Simulation summary

formula, space group, system, theory, calculated electronic band gap [eV]
CaGe4O9, C2, -1% biaxial strain in the (010) plane, evGW0@r2SCAN, 6.11